With PET-OMat-S (machine-learned potential), we obtain for Cu2Co2TiSnSe8 [C2/m] a formation enthalpy of -0.43 eV per atom.
With SG4, we obtain for zirconium tin selenide (ZrSn2Se6) [P-31c] (remark: doubtful: it includes the strain energy of another functional's geometry) a formation enthalpy of -0.61 eV per atom.
With rVV10, we obtain for a sheet of hafnium vanadium tin sulfide (HfV2SnS8) [Pm] (1-layer) a formation enthalpy of -0.89 eV per atom.
With r²SCAN, we obtain for Pb4ZnSn3Se4Te4 [C2/m] a formation enthalpy of -0.40 eV per atom.
Calculations on intermetallic MnCo3 [R-3m] with r²SCAN (remark: doubtful: it includes the strain energy of another functional's geometry) yield a formation enthalpy of 0.16 eV per atom.
Calculations on Zr3Rh2PdAl2In [Amm2] with SevenNet-l3i5 (machine-learned potential) (remark: doubtful: it relaxed to a cell whose proportions differ from the given one's by over 8%) yield a formation enthalpy of -0.79 eV per atom.
Calculations on tantalum molybdenum selenide (TaMoSe4) [Pm] with r2SCAN+D3(BJ)-ATM+SOC (remark: doubtful: it includes the strain energy of another functional's geometry) yield a formation enthalpy of -0.83 eV per atom.
Calculations on tungsten phosphide (WP4) [C2/c] with GGA-PBEsol yield a formation enthalpy of -0.32 eV per atom.
With PET-OMat-S (machine-learned potential), we obtain for Ba3EuH4Cl4 [I4mm] a formation enthalpy of -1.65 eV per atom.
With MS1, we obtain for ScAsTe [Pnma] (remark: doubtful: it includes the strain energy of another functional's geometry) a formation enthalpy of -1.06 eV per atom.
With r2SCAN+SOC, we obtain for intermetallic CaLaCuGa [F-43m] a formation enthalpy of -0.35 eV per atom.
Calculations on HfSbSe4 [C2/m] with r2SCAN+D3(BJ) yield a formation enthalpy of -0.85 eV per atom.
Calculations on intermetallic Fe4Ni3Pt3Cu2 [I4/mmm] with GGA-PBEsol yield a formation enthalpy of -0.13 eV per atom.
With r²SCAN, we obtain for Zr6CO2 [P-31m] a formation enthalpy of -1.54 eV per atom.
With GGA-PBEsol, we obtain for intermetallic TaPd2Cu [I4/mmm] a formation enthalpy of -0.35 eV per atom.
Calculations on SrCaYAgSe4 [P2/m] with LDA yield a formation enthalpy of -1.61 eV per atom.
In experiments on GeO2 (phase not stated), the formation enthalpy is -551 kJ/mol, or -1.9 eV/atom (298 K). Calculations on alpha-PbO2-type GeO2 [Pbcn] with HSE yield a formation enthalpy of -1.66 eV per atom.
Calculations on intermetallic NiCu4Al2 [Cm] with r²SCAN yield a formation enthalpy of -0.21 eV per atom.
Calculations on Ti4GaGeN2 [P-6m2] with LDA (remark: doubtful: it includes the strain energy of another functional's geometry) yield a formation enthalpy of -1.51 eV per atom.
With r²SCAN, we obtain for intermetallic Ta2NbGa2 [P4/mbm] a formation enthalpy of -0.37 eV per atom.
Calculations on actinium cobalt chloride (Ac4CoCl5) [Immm] with r²SCAN yield a formation enthalpy of -1.86 eV per atom.
Calculations on intermetallic La2PdGa10 [I4/mmm] with WC (remark: doubtful: it includes the strain energy of another functional's geometry) yield a formation enthalpy of -0.54 eV per atom.
Calculations on PtPdV6Si3Ge [Pm] with r²SCAN yield a formation enthalpy of -0.41 eV per atom.
Calculations on Be4Si4SbNAs6 [P1] with HSE yield a formation enthalpy of -0.22 eV per atom.
Calculations on a sheet of zirconium selenide (ZrSe5) [Cmcm] (1-layer) with rev-vdW-DF2 yield a formation enthalpy of -0.65 eV per atom.
With MACE-MPA-0 (machine-learned potential), we obtain for intermetallic VCr8 [I4/mmm] a formation enthalpy of -0.02 eV per atom.
Calculations on ordered Mg2Si0.75Ge0.25 [Pm-3m] with GGA-PBEsol yield a formation enthalpy of -0.19 eV per atom.
With r²SCAN, we obtain for K2HgSnSe4 [I-42m] a formation enthalpy of -0.87 eV per atom.
With HSE, we obtain for Hf2ScRu4In [P2/m] a formation enthalpy of -0.78 eV per atom.
With HSE, we obtain for intermetallic MgSc5Pt4 [P4/mmm] (remark: doubtful: it includes the strain energy of another functional's geometry) a formation enthalpy of -1.14 eV per atom.
With rev-vdW-DF2, we obtain for Sb2Te2Se3 [C2/m] a formation enthalpy of -0.05 eV per atom.
Calculations on Sc4TiMnNi6 [P-3m1] with SCAN+rVV10 yield a formation enthalpy of -0.48 eV per atom.